harmonic transition-state theory on optB88-vdW//rev-vdW-DF2 predicts that splitting of CH3NH2* into CH3* + NH2* on the mixed cobalt/silicon-terminated CoSi(100) surface (remark: the same calculation in rev-vdW-DF2 missed its lab check on barriers; only an estimate, as no saddle converged) has a log10 of the forward rate constant in s⁻¹ at 200 °C of -4.8, a log10 of the forward rate constant in s⁻¹ at 300 °C of -1.8, a log10 of the forward rate constant in s⁻¹ at 400 °C of 0.4, a lg(k_rev/s⁻¹) at 300 °C, site-normalised, unit coverages of -5.3 and a log₁₀ of the surface reaction probability per collision from the gas phase at 300 °C of -6.6.

optB88-vdW//rev-vdW-DF2 gives bromine transfer from adsorbed MoOBr to the Si-terminated (10-11) surface of hexagonal MoSi2 to form adsorbed MoO (remark: this method puts whole depositions too far uphill; the surface itself rearranges) a ΔE of reaction with adsorbates at infinite separation of 0.31 eV.

optB88-vdW//rev-vdW-DF2 gives the cyclo-C(CC)CHCHCHCH adsorption structure on Mo(110) (remark: the same calculation in rev-vdW-DF2 missed its lab check) a formation energy relative to CH4(g) and H2(g) of 5.94 eV.

HSE06 gives the in-layer Mo interstitial defect in free-standing ML 2H-MoS2 (remark: the same atoms are lower as another defect; not checked against measurements) a binding energy of the free neutral atom to the sheet (positive if bound) of 0.84 eV.

r2SCAN+rVV10 predicts that wurtzite-type AlN with boron substituted on 6.25% of the cation sites (cell relaxed to zero stress, single Al45B3N48 SQS, all units switched together via the layered hexagonal phase) has a ½ΔP on switching, c-axis component of 138.2 μC/cm², a mean displacement of the anion sublattice relative to the cation sublattice of 1.169 Å and an anion effective charge Z_eff averaged over its displacement of -2.97 e.

ωB97M-V/SMD//B3LYP-D4 predicts that the aqueous cleavage of the Si-N bond of Si(NH2)3-N(SiH3)2 (a cluster model of silicon nitride) by water (helped by ethylenediamine) (3 further explicit waters, etchant at 1 mol/L, associative path) (remark: this method missed its lab check; probably overstates the barrier, as another protonated group would leave first; ωB97M-V's Si-N barriers are far below those from measured etch rates) has a ΔE‡_elec(gas) contribution to ΔG‡ (25 °C) of 163.8 kJ/mol, a solvation contribution to the Gibbs free energy of activation (implicit solvent, 25 °C) of -70.0 kJ/mol, a vibrational zero-point term in the activation Gibbs energy at T = 25 °C of -9.5 kJ/mol, a thermal enthalpy contribution to the Gibbs free energy of activation at 25 °C of -4.2 kJ/mol and a −TΔ‡S (25 °C) of 8.6 kJ/mol.

PBEsol on rescaled r2SCAN geometries predicts that a free-standing [100] nanowire (d = 0.45 nm) of copper (Fm-3m) (5-atom repeat unit) (remark: not checked against measurements) has a formation energy per atom relative to the parent bulk crystal at 0 K of 1.356 eV/atom and an energy relative to bulk, normalised to the nominal surface area (T = 0 K) of 2.16 J/m^2.

DD-PBE0 predicts that a single F-for-O substitution in an amorphous oxide with cation composition In:Ga:Zn = 2:1:3 (O site with Ga–O = 1.87 Å and Zn–O = 1.97, 2.02, 2.20 Å before defect formation) (remark: a learned potential made the glass; not checked against measurements; one site in one model) has a reaction energy E_r for occupying the vacant O site from ½F2 (charge state going from 0 to +1, electron chemical potential at the CBM, negative if downhill) of -4.74 eV and a reaction energy E_r for occupying the vacant O site from ½F2 (charge state going from +2 to +1, electron chemical potential at the CBM, negative if downhill) of -4.52 eV.